Simulation summary

1. gaseous Cu(nacnac)(NH3)⁻, doublet, in loosely held pieces, anion of: ammine(N,N'-dimethyl-2,4-pentanediiminato)copper: ωB97X-D3(BJ) (remark: the ion is at best metastable) Hirshfeld charge on the Cu atom -0.24 e, Hirshfeld spin population on the Cu atom 0.76